Relaxed structures from a DFT study of an O vacancy near the interface of Si2N2O on Si(001)

They can include metastable forms and reference structures, such as a clean host or a free molecule. Learned potentials proposed many of the starting structures, and made any amorphous part.

A periodic cell (H8N50O24Si161, charge +2), relaxed in r2SCAN:
243
Lattice="11.5491 0 0 0 11.5491 0 -0.0578 0.2343 28.0609" pbc="T T T"
O 7.347 7.48 0.109
N 11.319 0.241 0.151
N 3.483 3.33 0.347
Si 9.485 3.913 0.701
Si 6.535 11.489 0.663
Si 1.371 0.336 0.873
Si 5.079 3.694 0.912
Si 5.881 7.63 0.857
Si 1.36 7.762 0.894
Si 9.699 0.103 0.965
Si 10.47 7.81 0.99
Si 2.057 4.026 1.114
Si 1.894 9.806 2.036
Si 5.805 1.812 2.119
Si 9.619 5.869 2.081
Si 5.954 9.646 2.102
Si 9.525 2.07 2.248
Si 5.584 5.707 2.189
Si 9.759 9.678 2.25
Si 1.672 2.092 2.408
Si 1.918 5.977 2.36
Si 7.643 5.814 3.443
Si 3.893 9.764 3.373
Si 3.801 1.915 3.488
Si 7.625 1.992 3.588
Si 11.471 5.78 3.596
Si 7.784 9.626 3.561
Si 0.095 9.754 3.614
Si 11.362 2.043 3.738
Si 3.823 5.927 3.685
Si 3.833 0.045 4.894
Si 3.83 3.884 4.882
Si 7.671 3.943 4.906
Si 7.688 7.707 4.911
Si 11.537 7.768 4.922
Si 3.864 7.897 4.915
Si 7.701 11.583 4.916
Si 11.519 0.08 5.019
Si 11.482 3.954 5.056
Si 1.932 0.079 6.303
Si 5.762 0.068 6.26
Si 9.583 0.054 6.336
Si 1.931 3.901 6.286
Si 5.747 3.938 6.256
Si 9.546 3.938 6.339
Si 1.928 7.792 6.276
Si 5.773 7.809 6.293
Si 9.607 7.758 6.296
Si 5.766 2.011 7.62
Si 1.947 5.84 7.628
Si 5.744 5.85 7.64
Si 1.93 1.999 7.666
Si 9.59 1.999 7.674
Si 9.597 5.849 7.692
Si 1.91 9.704 7.663
Si 5.771 9.726 7.665
Si 9.587 9.683 7.686
Si -0.012 2.009 9.004
Si 3.86 2.03 9.005
Si 7.666 2.013 9.019
Si 0.015 5.81 8.991
Si 3.84 5.83 9.027
Si 7.659 5.837 9.029
Si -0.012 9.701 9.023
Si 3.842 9.725 9.023
Si 7.669 9.729 9.053
Si 0.016 7.738 10.327
Si 3.85 7.773 10.347
Si -0.005 0.1 10.368
Si 3.853 0.128 10.374
Si 7.674 0.122 10.41
Si 0.006 3.908 10.402
Si 3.832 3.911 10.424
Si 7.673 3.91 10.416
Si 7.662 7.775 10.357
Si 9.623 7.741 11.645
Si 9.627 0.116 11.735
Si 1.928 0.173 11.724
Si 5.753 7.747 11.729
Si 1.932 7.769 11.696
Si 5.747 0.139 11.783
Si 1.907 3.907 11.816
Si 5.752 3.89 11.802
Si 9.624 3.901 11.765
Si 5.747 9.702 13.02
Si 9.636 9.669 12.958
Si 1.929 9.752 12.952
Si 5.768 5.828 13.116
Si 1.938 5.878 13.112
Si 9.583 5.868 13.055
Si 9.667 1.993 13.181
Si 1.908 2.004 13.259
Si 5.742 2.014 13.264
Si 7.717 9.602 14.285
Si 3.797 9.703 14.343
Si 0.022 9.834 14.282
Si 11.505 5.994 14.384
Si 3.868 5.807 14.51
Si 7.694 5.798 14.476
Si 7.755 1.96 14.552
Si -0.015 2.049 14.691
Si 3.805 1.993 14.713
Si 3.796 7.807 15.717
Si -0.02 7.997 15.657
Si 7.727 11.434 15.699
Si 0.003 4.194 15.841
Si 7.608 7.761 15.752
Si 7.829 3.916 15.909
Si 3.838 11.445 15.908
Si 11.457 11.504 15.931
Si 3.828 4.006 16.082
Si 9.574 8.229 16.917
Si 5.874 10.697 16.93
Si 1.863 7.856 17.076
Si 5.656 8.171 17.087
Si 5.912 3.67 17.249
Si 1.845 11.088 17.243
Si 9.744 4.425 17.326
Si 1.809 4.644 17.317
Si 9.461 11.154 17.306
N 1.69 6.301 18.014
N 1.905 9.432 17.961
N 9.136 9.583 18.071
O 9.606 0.932 18.297
N 6.132 2.194 18.262
H 10.069 3.339 18.273
O 5.309 7.256 18.442
O 1.504 3.488 18.451
Si 9.769 6.581 18.47
N 1.938 0.634 18.579
N 6.302 4.69 18.641
Si 6.225 0.512 18.756
N 8.256 7.154 19.083
Si 1.71 2.181 19.383
Si 5.484 5.965 19.444
Si 6.657 3.26 19.527
Si 8.306 8.842 19.492
N 11.022 7.061 19.628
N 4.896 11.232 19.61
Si 3.336 0.335 19.694
Si 9.016 1.499 19.721
Si 1.108 6.551 19.674
Si 1.663 9.447 19.676
N 7.574 0.514 19.907
N 3.352 2.038 19.939
H 7.892 6.663 19.895
O 6.826 9.396 19.921
N 8.249 3.065 20.023
N 4.087 5.122 20.012
O 0.085 9.667 20.021
N 2.102 7.899 20.327
N 2.548 10.611 20.582
Si 4.092 3.392 20.654
Si 10.855 8.409 20.72
N 0.703 2.448 20.839
O 5.685 3.098 20.838
N 1.294 5.293 20.761
O 6.271 6.46 20.837
Si 5.517 10.002 20.751
N 9.234 8.784 20.948
Si 2.95 5.434 21.246
N 4.728 8.574 21.42
Si 10.695 2.024 21.464
Si 7.485 0.339 21.61
Si 8.412 3.307 21.744
Si 1.255 3.856 21.736
O 10.031 3.521 21.828
N 2.98 3.825 21.838
Si 3.076 8.107 21.798
N 6.028 11.122 21.995
Si 5.906 7.444 22.11
H 7.648 4.451 22.218
O -0.016 8.2 22.183
Si 2.426 10.76 22.259
N 8.723 10.98 22.324
N 8.027 1.775 22.508
N 3.032 6.555 22.507
Si 8.682 9.293 22.484
N 7.159 8.485 22.739
O 3.608 11.719 22.707
O 1.066 11.4 22.793
N 2.597 9.243 22.975
N 10.727 1.391 23.132
Si 5.123 0.313 23.218
Si 9.133 0.711 23.408
N 5.158 2.024 23.373
H 6.034 2.527 23.423
N 0.766 4.232 23.407
N 5.365 6.39 23.469
H 6.76 8.85 23.605
Si 11.094 8.074 23.741
Si 0.784 1.072 23.822
N 2.18 2.101 23.931
O 7.927 6.087 23.876
N 10.517 6.5 23.923
N 9.728 9.125 23.917
Si 3.758 5.96 23.983
Si 3.852 2.591 24.276
N 3.469 4.298 24.407
Si 11.291 5.09 24.394
Si 1.862 3.656 24.628
Si 6.507 5.974 24.619
Si 2.193 9.36 24.63
Si 9.197 5.956 24.823
N 0.873 8.222 24.84
N 5.391 11.344 24.817
H 1.796 10.707 24.921
N 8.511 11.558 24.901
N 9.844 4.357 25.005
H 5.202 10.399 25.124
O 6.532 4.468 25.223
Si 9.197 10.027 25.284
O 0.516 0.708 25.389
N 3.196 6.768 25.407
O 3.447 9.287 25.734
N 0.648 5.53 25.848
O 6.414 7.107 25.795
Si 1.497 6.977 25.86
N 4.109 2.071 25.952
Si 5.397 0.969 26.062
N 6.845 1.949 26.14
O 8.064 9.192 26.114
O 8.911 6.69 26.248
N 9.774 1.742 26.316
N 1.612 3.233 26.309
O 10.395 10.488 26.297
Si 8.241 0.979 26.353
Si 9.741 3.437 26.431
Si 10.962 0.481 26.514
Si 6.859 3.619 26.59
Si 7.688 7.705 26.606
Si 3.541 7.932 26.641
Si 2.923 2.434 27.117
Si 0.779 4.419 27.224
N 8.352 3.882 27.362
N 1.975 7.66 27.385
O 5.429 11.665 27.465
O 5.768 4.224 27.58
H 10.006 8.185 27.641
N 10.774 3.983 27.683
O 4.694 8.017 27.741
O 2.395 1.016 27.778
N 8.132 0.291 28.006

A periodic cell (H8N50O24Si161), relaxed in r2SCAN:
243
Lattice="11.5491 0 0 0 11.5491 0 -0.0578 0.2343 28.0609" pbc="T T T"
O 7.333 7.456 0.103
N 11.309 0.241 0.151
N 3.476 3.324 0.343
Si 9.474 3.91 0.711
Si 6.52 11.484 0.678
Si 1.362 0.33 0.881
Si 5.074 3.691 0.916
Si 5.87 7.618 0.864
Si 1.348 7.758 0.906
Si 9.686 0.101 0.974
Si 10.463 7.805 0.992
Si 2.05 4.019 1.12
Si 1.888 9.806 2.027
Si 5.804 1.813 2.108
Si 9.614 5.867 2.079
Si 5.952 9.638 2.094
Si 9.519 2.064 2.246
Si 5.571 5.701 2.187
Si 9.752 9.68 2.246
Si 1.661 2.085 2.401
Si 1.912 5.972 2.359
Si 7.637 5.816 3.444
Si 3.89 9.762 3.372
Si 3.796 1.925 3.484
Si 7.62 1.998 3.589
Si 11.468 5.777 3.599
Si 7.782 9.624 3.563
Si 0.09 9.752 3.612
Si 11.357 2.049 3.741
Si 3.815 5.93 3.69
Si 7.7 0.04 4.907
Si 3.829 0.052 4.882
Si 3.832 3.887 4.874
Si 7.676 3.945 4.899
Si 7.687 7.711 4.907
Si -0.011 7.771 4.916
Si 3.866 7.902 4.911
Si 11.517 0.082 5.01
Si 11.483 3.953 5.054
Si 1.932 0.083 6.299
Si 5.761 0.074 6.253
Si 9.584 0.057 6.332
Si 1.936 3.91 6.285
Si 5.748 3.949 6.25
Si 9.549 3.947 6.341
Si 1.93 7.797 6.276
Si 5.775 7.816 6.292
Si 9.61 7.76 6.296
Si 5.774 2.022 7.611
Si 1.959 5.847 7.629
Si 5.754 5.859 7.632
Si 1.938 2.009 7.661
Si 9.594 2.006 7.668
Si 9.603 5.854 7.693
Si 1.913 9.711 7.661
Si 5.776 9.737 7.66
Si 9.589 9.688 7.684
Si -0.005 2.016 9.002
Si 3.867 2.041 9.004
Si 7.672 2.023 9.016
Si 0.026 5.823 8.994
Si 3.859 5.85 9.025
Si 7.666 5.853 9.028
Si -0.006 9.707 9.024
Si 3.851 9.732 9.023
Si 7.673 9.739 9.053
Si 0.025 7.746 10.338
Si 0.003 0.109 10.37
Si 3.869 0.139 10.373
Si 7.684 0.136 10.411
Si 0.017 3.917 10.404
Si 3.858 3.935 10.419
Si 7.687 3.923 10.412
Si 3.872 7.787 10.357
Si 7.668 7.785 10.36
Si 9.627 7.758 11.649
Si 9.636 0.128 11.736
Si 1.943 0.174 11.719
Si 1.951 7.779 11.698
Si 5.775 7.772 11.746
Si 5.761 0.146 11.788
Si 1.934 3.939 11.803
Si 5.773 3.905 11.806
Si 9.632 3.917 11.77
Si 9.647 9.685 12.969
Si 1.955 9.756 12.962
Si 5.777 5.844 13.125
Si 1.937 5.901 13.13
Si 9.591 5.887 13.065
Si 5.783 9.724 13.051
Si 1.965 2.031 13.222
Si 9.687 2.006 13.185
Si 5.775 2.026 13.269
Si 7.753 9.636 14.332
Si 3.827 9.708 14.35
Si 0.036 9.853 14.27
Si 11.497 6.056 14.405
Si 3.877 5.814 14.51
Si 7.701 5.815 14.486
Si 7.78 1.962 14.569
Si 0.052 2.131 14.623
Si 3.84 1.996 14.709
Si 3.794 7.809 15.726
Si 11.512 8.056 15.71
Si 0.019 4.232 15.834
Si 7.617 7.775 15.772
Si 7.776 11.463 15.78
Si 0.211 11.616 15.817
Si 7.821 3.921 15.911
Si 3.94 11.446 15.914
Si 3.829 4.013 16.082
Si 5.914 10.667 16.931
Si 9.542 8.266 16.986
Si 1.864 7.865 17.079
Si 5.656 8.155 17.089
O 10.732 11.421 17.089
Si 5.899 3.655 17.243
Si 2.011 11.088 17.215
Si 9.745 4.377 17.313
Si 1.814 4.647 17.31
Si 9.227 11.252 17.665
N 1.687 6.3 18.024
N 1.938 9.441 17.972
H 10.026 3.191 18.183
N 9.016 9.558 18.191
N 6.081 2.159 18.255
O 1.512 3.479 18.443
O 5.309 7.229 18.445
Si 9.754 6.552 18.483
N 1.96 0.624 18.567
N 6.285 4.656 18.654
Si 6.16 0.472 18.757
N 8.236 7.064 19.142
Si 1.721 2.167 19.363
Si 6.634 3.211 19.515
Si 5.478 5.942 19.451
Si 8.975 1.369 19.573
Si 8.245 8.751 19.56
N 4.853 11.188 19.63
Si 3.31 0.316 19.715
Si 1.092 6.537 19.673
N 11.002 7.029 19.652
Si 1.629 9.444 19.671
N 7.491 0.456 19.919
N 3.35 2.02 19.957
N 8.229 2.966 19.969
N 4.078 5.104 20.028
H 7.924 6.548 19.959
O 6.777 9.325 19.987
O 0.044 9.636 20.016
N 2.068 7.893 20.338
N 2.495 10.607 20.601
Si 4.084 3.375 20.668
Si 10.828 8.378 20.737
N 0.703 2.413 20.821
O 5.678 3.074 20.844
N 1.28 5.269 20.756
Si 5.477 9.976 20.78
O 6.239 6.446 20.857
N 9.2 8.71 21
Si 2.931 5.412 21.253
Si 10.69 1.958 21.414
N 4.684 8.554 21.449
Si 7.452 0.311 21.616
Si 8.409 3.24 21.674
Si 1.236 3.827 21.727
O 10.026 3.459 21.75
N 2.962 3.805 21.846
Si 3.033 8.087 21.812
N 5.995 11.094 22.022
H 7.672 4.413 22.129
Si 5.869 7.427 22.127
O -0.027 8.202 22.199
Si 2.394 10.738 22.276
N 8.692 10.948 22.328
N 8.004 1.747 22.499
N 2.996 6.534 22.518
Si 8.648 9.262 22.515
O 3.577 11.692 22.731
N 7.119 8.465 22.776
O 1.036 11.373 22.818
N 2.563 9.223 22.993
N 10.706 1.368 23.111
Si 5.094 0.293 23.235
Si 9.112 0.69 23.398
N 5.128 2.007 23.374
H 6.006 2.507 23.417
N 0.739 4.206 23.401
N 5.335 6.365 23.475
H 6.709 8.839 23.633
Si 0.755 1.061 23.823
Si 11.073 8.061 23.753
N 2.155 2.085 23.933
O 7.905 6.051 23.861
N 10.498 6.483 23.914
N 9.703 9.105 23.938
Si 3.73 5.942 23.991
Si 3.827 2.576 24.284
N 3.442 4.281 24.413
Si 11.273 5.074 24.39
Si 1.835 3.639 24.632
Si 6.488 5.954 24.616
Si 2.165 9.345 24.648
Si 9.175 5.936 24.81
N 5.37 11.335 24.834
N 0.846 8.205 24.857
H 1.763 10.688 24.947
N 8.494 11.551 24.901
N 9.826 4.342 25.001
H 5.183 10.391 25.146
O 6.513 4.451 25.223
Si 9.176 10.022 25.296
O 0.487 0.703 25.388
N 3.178 6.756 25.411
O 3.425 9.272 25.742
N 0.638 5.508 25.838
O 6.403 7.096 25.781
Si 1.48 6.96 25.87
N 4.091 2.062 25.955
Si 5.381 0.963 26.077
N 6.827 1.943 26.143
O 8.039 9.186 26.121
O 8.894 6.683 26.228
N 9.756 1.737 26.313
N 1.594 3.216 26.314
O 10.377 10.483 26.302
Si 8.224 0.973 26.362
Si 9.723 3.431 26.435
Si 10.944 0.477 26.525
Si 6.843 3.612 26.597
Si 7.672 7.693 26.603
Si 3.522 7.916 26.651
Si 2.909 2.426 27.128
Si 0.767 4.405 27.231
N 8.337 3.879 27.363
N 1.96 7.642 27.391
O 5.413 11.659 27.474
O 5.752 4.232 27.575
H 10.001 8.174 27.641
N 10.757 3.982 27.679
O 4.686 8.004 27.736
O 2.382 1.003 27.773
N 8.118 0.286 28.003

A periodic cell (H8N50O24Si161), relaxed in r2SCAN:
243
Lattice="11.5491 0 0 0 11.5491 0 -0.0578 0.2343 28.0609" pbc="T T T"
N 11.321 0.24 0.146
O 7.346 7.479 0.107
N 3.49 3.329 0.342
Si 9.488 3.911 0.711
Si 6.53 11.488 0.672
Si 1.373 0.334 0.877
Si 5.087 3.697 0.912
Si 5.879 7.63 0.865
Si 1.359 7.763 0.901
Si 9.698 0.101 0.971
Si 10.474 7.807 0.99
Si 2.064 4.022 1.12
Si 1.894 9.809 2.027
Si 5.811 1.815 2.103
Si 9.62 5.869 2.076
Si 5.957 9.646 2.095
Si 9.526 2.064 2.244
Si 5.578 5.707 2.182
Si 9.757 9.679 2.244
Si 1.668 2.087 2.399
Si 1.918 5.976 2.356
Si 7.641 5.816 3.442
Si 3.893 9.762 3.373
Si 3.802 1.923 3.48
Si 7.625 1.995 3.586
Si 11.473 5.777 3.595
Si 7.785 9.623 3.563
Si 0.093 9.752 3.61
Si 11.361 2.046 3.737
Si 3.821 5.93 3.686
Si 3.828 0.051 4.88
Si 3.833 3.886 4.869
Si 7.674 3.942 4.896
Si 7.684 7.708 4.908
Si 11.537 7.769 4.914
Si 3.866 7.9 4.91
Si 7.7 11.586 4.906
Si 11.516 0.08 5.008
Si 11.481 3.951 5.048
Si 5.745 3.943 6.249
Si 1.929 0.079 6.296
Si 5.759 0.068 6.252
Si 9.582 0.052 6.331
Si 1.932 3.904 6.277
Si 9.546 3.942 6.337
Si 1.928 7.792 6.274
Si 5.771 7.808 6.296
Si 9.607 7.755 6.295
Si 5.767 2.015 7.608
Si 1.95 5.838 7.622
Si 5.742 5.849 7.638
Si 1.93 2.004 7.655
Si 9.588 2.001 7.666
Si 9.595 5.847 7.692
Si 1.906 9.707 7.658
Si 5.768 9.731 7.661
Si 9.583 9.682 7.683
Si -0.012 2.008 8.999
Si 3.857 2.031 8.998
Si 7.664 2.013 9.014
Si 0.018 5.812 8.99
Si 3.838 5.833 9.027
Si 7.657 5.842 9.03
Si -0.013 9.7 9.022
Si 3.839 9.725 9.024
Si 7.665 9.73 9.053
Si 0.016 7.735 10.331
Si -0.008 0.102 10.369
Si 3.851 0.135 10.373
Si 7.671 0.127 10.41
Si 0.006 3.907 10.403
Si 3.833 3.913 10.424
Si 7.673 3.909 10.414
Si 3.848 7.773 10.35
Si 7.656 7.775 10.36
Si 9.621 7.744 11.643
Si 9.624 0.116 11.734
Si 1.926 0.17 11.727
Si 1.933 7.77 11.703
Si 5.749 7.753 11.733
Si 5.744 0.14 11.782
Si 1.908 3.905 11.82
Si 5.752 3.89 11.801
Si 9.622 3.901 11.767
Si 5.742 9.707 13.025
Si 9.636 9.669 12.961
Si 1.929 9.752 12.965
Si 5.765 5.829 13.12
Si 1.937 5.878 13.121
Si 9.584 5.871 13.057
Si 9.668 1.991 13.186
Si 1.906 2.001 13.267
Si 5.742 2.018 13.269
Si 7.713 9.608 14.277
Si 3.802 9.706 14.348
Si 0.015 9.83 14.282
Si 11.502 5.995 14.386
Si 3.871 5.806 14.514
Si 7.692 5.803 14.475
Si 7.755 1.958 14.551
Si -0.018 2.043 14.694
Si 3.807 1.988 14.715
Si 3.798 7.807 15.725
Si 7.612 7.77 15.749
Si -0.011 7.997 15.664
Si 7.732 11.431 15.707
Si 0.005 4.192 15.845
Si 7.828 3.917 15.908
Si 3.833 11.444 15.921
Si 11.461 11.494 15.944
Si 3.826 4.005 16.089
Si 9.574 8.227 16.916
Si 5.878 10.699 16.927
Si 1.865 7.856 17.072
Si 5.662 8.176 17.084
Si 5.914 3.673 17.241
Si 1.851 11.088 17.239
Si 9.742 4.422 17.323
Si 1.809 4.638 17.311
Si 9.462 11.153 17.299
N 1.692 6.295 18.019
N 1.914 9.431 17.97
N 9.14 9.582 18.081
O 9.612 0.928 18.305
N 6.128 2.194 18.267
H 10.055 3.339 18.278
O 5.313 7.26 18.446
O 1.501 3.488 18.46
Si 9.768 6.581 18.462
N 1.937 0.632 18.587
N 6.301 4.69 18.645
Si 6.222 0.509 18.75
N 8.258 7.152 19.091
Si 1.709 2.178 19.382
Si 5.485 5.967 19.44
Si 6.653 3.26 19.526
Si 8.31 8.843 19.487
N 11.021 7.06 19.631
N 4.896 11.236 19.62
Si 3.335 0.335 19.694
Si 9.013 1.498 19.717
Si 1.107 6.549 19.667
Si 1.666 9.445 19.673
N 7.572 0.515 19.91
N 3.35 2.038 19.948
H 7.901 6.663 19.906
O 6.83 9.395 19.935
N 8.244 3.062 20.029
N 4.087 5.125 20.016
O 0.09 9.667 20.034
N 2.102 7.897 20.331
N 2.55 10.608 20.586
Si 4.09 3.395 20.655
Si 10.856 8.406 20.719
N 0.701 2.449 20.844
O 5.684 3.101 20.842
N 1.292 5.296 20.765
O 6.268 6.46 20.841
Si 5.518 10.005 20.752
N 9.236 8.783 20.95
Si 2.948 5.437 21.246
N 4.727 8.578 21.426
Si 10.692 2.025 21.465
Si 7.486 0.339 21.61
Si 8.407 3.303 21.745
Si 1.256 3.857 21.737
O 10.025 3.521 21.833
N 2.98 3.828 21.841
Si 3.073 8.107 21.798
N 6.03 11.121 22.001
Si 5.905 7.445 22.111
H 7.642 4.442 22.227
O -0.018 8.195 22.185
Si 2.425 10.759 22.26
N 8.724 10.98 22.325
N 8.024 1.773 22.514
N 3.033 6.556 22.509
Si 8.683 9.293 22.483
N 7.162 8.481 22.744
O 3.608 11.714 22.715
O 1.067 11.402 22.796
N 2.592 9.242 22.976
N 10.725 1.391 23.134
Si 5.124 0.313 23.221
Si 9.13 0.71 23.413
N 5.154 2.025 23.372
H 6.03 2.527 23.424
N 0.766 4.232 23.409
N 5.366 6.39 23.47
H 6.774 8.829 23.622
Si 11.093 8.071 23.742
Si 0.782 1.074 23.824
N 2.178 2.103 23.932
O 7.929 6.084 23.874
N 10.517 6.497 23.926
N 9.728 9.124 23.916
Si 3.758 5.96 23.985
Si 3.85 2.59 24.281
N 3.47 4.298 24.409
Si 11.292 5.088 24.4
Si 1.862 3.657 24.634
Si 6.509 5.971 24.619
Si 2.189 9.355 24.632
Si 9.196 5.951 24.824
N 0.872 8.216 24.841
N 5.393 11.346 24.818
H 1.784 10.7 24.924
N 8.507 11.557 24.902
N 9.845 4.354 25.006
H 5.206 10.4 25.125
O 6.537 4.464 25.218
Si 9.196 10.028 25.283
O 0.515 0.708 25.389
N 3.198 6.77 25.406
O 3.445 9.286 25.731
N 0.653 5.525 25.849
O 6.418 7.104 25.791
Si 1.499 6.974 25.865
N 4.109 2.069 25.952
Si 5.399 0.969 26.067
N 6.844 1.95 26.136
O 8.063 9.187 26.107
O 8.909 6.686 26.246
N 9.773 1.74 26.306
N 1.614 3.231 26.311
O 10.399 10.487 26.287
Si 8.24 0.978 26.362
Si 9.741 3.435 26.435
Si 10.963 0.481 26.519
Si 6.86 3.619 26.592
Si 7.689 7.702 26.61
Si 3.539 7.933 26.645
Si 2.925 2.432 27.125
Si 0.783 4.414 27.234
N 8.353 3.881 27.362
N 1.976 7.66 27.384
O 5.43 11.66 27.462
O 5.765 4.236 27.569
H 10.013 8.183 27.639
N 10.774 3.983 27.681
O 4.7 8.021 27.733
O 2.393 1.01 27.769
N 8.13 0.289 27.999

A periodic cell (H8N50O24Si161, charge +1, net moment 1 μB), relaxed in r2SCAN:
243
Lattice="11.5491 0 0 0 11.5491 0 -0.0578 0.2343 28.0609" pbc="T T T"
O 7.357 7.463 0.112
N 11.325 0.224 0.177
N 3.502 3.334 0.359
Si 9.496 3.898 0.716
Si 6.54 11.474 0.674
Si 1.384 0.33 0.898
Si 5.104 3.695 0.922
Si 5.892 7.621 0.875
Si 1.36 7.763 0.914
Si 9.699 0.09 0.991
Si 10.476 7.802 0.994
Si 2.074 4.02 1.14
Si 1.901 9.804 2.039
Si 5.817 1.805 2.103
Si 9.625 5.861 2.076
Si 5.965 9.638 2.101
Si 5.588 5.702 2.191
Si 9.526 2.057 2.253
Si 9.757 9.668 2.256
Si 1.673 2.085 2.414
Si 1.922 5.977 2.367
Si 7.649 5.81 3.446
Si 3.9 9.756 3.378
Si 3.81 1.918 3.484
Si 7.625 1.988 3.591
Si 11.474 5.774 3.599
Si 7.787 9.616 3.573
Si 0.096 9.747 3.617
Si 11.361 2.043 3.744
Si 3.827 5.926 3.691
Si 3.833 0.046 4.883
Si 3.835 3.881 4.87
Si 7.674 3.937 4.897
Si 7.686 7.701 4.913
Si 11.537 7.765 4.917
Si 3.87 7.896 4.914
Si 7.702 11.581 4.911
Si 11.516 0.076 5.012
Si 11.479 3.948 5.051
Si 5.746 3.941 6.25
Si 1.931 0.077 6.293
Si 5.761 0.065 6.254
Si 1.932 3.9 6.273
Si 9.544 3.939 6.338
Si 1.929 7.789 6.272
Si 5.772 7.804 6.298
Si 9.608 7.752 6.297
Si 9.583 11.598 6.334
Si 5.766 2.014 7.607
Si 1.945 5.834 7.616
Si 5.739 5.846 7.638
Si 1.927 2.002 7.651
Si 9.585 1.999 7.665
Si 9.591 5.844 7.69
Si 1.906 9.705 7.653
Si 5.768 9.728 7.661
Si 9.583 9.679 7.684
Si -0.015 2.008 8.995
Si 3.853 2.031 8.992
Si 7.662 2.013 9.011
Si 0.014 5.811 8.983
Si 3.83 5.829 9.019
Si 7.654 5.842 9.027
Si -0.01 9.699 9.018
Si 3.837 9.723 9.018
Si 7.664 9.728 9.052
Si 0.015 7.734 10.323
Si 3.837 7.769 10.337
Si -0.012 0.103 10.362
Si 3.845 0.135 10.364
Si 7.667 0.126 10.405
Si 0.001 3.908 10.396
Si 3.825 3.912 10.417
Si 7.668 3.909 10.409
Si 7.651 7.774 10.357
Si 9.621 7.754 11.632
Si 9.62 0.118 11.727
Si 1.92 0.171 11.717
Si 5.734 7.746 11.715
Si 1.929 7.765 11.698
Si 5.737 0.138 11.771
Si 1.9 3.907 11.812
Si 5.744 3.893 11.79
Si 9.618 3.907 11.76
Si 9.597 5.883 13.042
Si 5.709 9.698 13
Si 9.623 9.675 12.957
Si 1.903 9.752 12.95
Si 5.758 5.829 13.111
Si 1.941 5.874 13.12
Si 9.668 1.995 13.176
Si 1.897 2.004 13.254
Si 5.732 2.021 13.253
Si 7.676 9.593 14.24
Si 3.771 9.696 14.329
Si -0.001 9.834 14.282
Si 7.699 5.838 14.444
Si 11.507 6.005 14.383
Si 7.746 1.964 14.53
Si 3.877 5.793 14.522
Si -0.02 2.045 14.687
Si 3.798 1.986 14.697
Si 3.77 7.804 15.715
Si 7.599 7.785 15.747
Si -0.018 8.005 15.669
Si 7.675 11.419 15.653
Si 0.049 4.196 15.831
Si 7.914 3.955 15.853
Si 3.766 11.447 15.891
Si 11.437 11.503 15.944
Si 3.858 3.971 16.104
Si 9.562 8.247 16.912
Si 5.807 10.705 16.866
Si 1.853 7.866 17.084
Si 5.631 8.194 17.059
Si 6.032 3.744 17.182
Si 9.398 11.143 17.224
Si 9.794 4.454 17.306
Si 1.832 4.65 17.327
Si 1.814 11.09 17.254
N 1.695 6.302 18.033
N 1.898 9.44 17.988
O 9.398 1.048 18.113
N 9.107 9.605 18.079
N 6.511 2.178 18.285
H 10.048 3.367 18.278
O 5.278 7.311 18.447
O 1.484 3.511 18.478
Si 9.767 6.599 18.454
N 1.909 0.644 18.598
N 6.244 4.737 18.633
Si 6.095 0.385 18.762
Si 8.258 1.706 19.029
N 8.242 7.147 19.078
Si 1.712 2.196 19.382
Si 5.431 6.031 19.444
Si 8.293 8.839 19.487
Si 6.616 3.409 19.59
N 11.012 7.046 19.636
Si 3.274 0.327 19.726
Si 1.102 6.55 19.681
Si 1.63 9.445 19.692
N 4.815 11.184 19.658
N 7.474 0.455 19.849
N 3.378 2.053 19.902
H 7.905 6.665 19.906
O 6.809 9.396 19.934
N 8.224 3.107 20.009
N 4.058 5.155 20.015
O 0.049 9.649 20.026
N 2.093 7.904 20.35
N 2.472 10.627 20.615
Si 4.055 3.421 20.651
Si 10.835 8.388 20.728
O 5.652 3.135 20.848
N 1.287 5.307 20.79
O 6.243 6.478 20.837
Si 5.522 9.996 20.803
N 0.779 2.44 20.885
N 9.21 8.745 20.953
Si 2.941 5.462 21.27
N 4.72 8.585 21.461
Si 7.568 0.321 21.56
Si 10.833 1.98 21.599
Si 8.503 3.251 21.718
O 10.11 3.478 21.782
Si 1.271 3.876 21.766
Si 3.06 8.12 21.825
N 2.992 3.848 21.86
N 6.09 11.142 21.994
Si 5.901 7.446 22.136
H 7.752 4.408 22.191
O -0.027 8.191 22.189
Si 2.426 10.772 22.291
N 8.794 10.964 22.298
N 8.097 1.746 22.461
N 3.033 6.57 22.535
Si 8.694 9.277 22.492
O 3.653 11.72 22.648
N 7.16 8.488 22.755
O 1.09 11.422 22.868
N 2.593 9.256 23.002
Si 5.158 0.329 23.207
N 10.773 1.417 23.27
Si 9.171 0.686 23.42
N 5.182 2.04 23.378
N 0.787 4.223 23.433
H 6.058 2.539 23.459
N 5.374 6.382 23.477
H 6.783 8.822 23.644
Si 11.098 8.055 23.752
Si 0.838 1.071 23.932
O 7.936 6.063 23.866
N 10.527 6.479 23.927
N 9.73 9.104 23.925
N 2.221 2.103 23.966
Si 3.769 5.966 24.008
Si 3.888 2.598 24.314
N 3.494 4.303 24.423
Si 11.307 5.079 24.422
Si 6.521 5.955 24.625
Si 1.891 3.662 24.661
Si 2.191 9.348 24.66
Si 9.203 5.932 24.822
N 0.877 8.202 24.849
N 5.381 11.348 24.806
N 8.508 11.54 24.89
N 9.857 4.336 25.007
H 1.782 10.684 24.969
H 5.185 10.4 25.105
O 6.547 4.448 25.219
Si 9.202 10.015 25.29
N 3.205 6.77 25.423
O 0.593 0.704 25.491
O 3.457 9.282 25.745
O 6.43 7.094 25.79
N 0.663 5.518 25.865
Si 1.506 6.968 25.883
N 4.136 2.073 25.978
Si 5.413 0.955 26.074
N 6.86 1.935 26.131
O 8.072 9.176 26.115
O 8.917 6.672 26.241
N 9.79 1.718 26.304
N 1.639 3.235 26.33
O 10.413 10.483 26.279
Si 8.253 0.962 26.364
Si 9.754 3.415 26.44
Si 10.979 0.468 26.557
Si 6.871 3.603 26.598
Si 7.699 7.689 26.616
Si 3.547 7.931 26.665
Si 2.944 2.43 27.151
Si 0.794 4.407 27.255
N 8.365 3.862 27.362
N 1.981 7.661 27.397
O 5.448 11.633 27.456
O 5.779 4.224 27.573
H 10.018 8.181 27.642
N 10.784 3.962 27.686
O 4.714 8.013 27.742
O 2.409 1.011 27.794
N 8.142 0.277 28.001
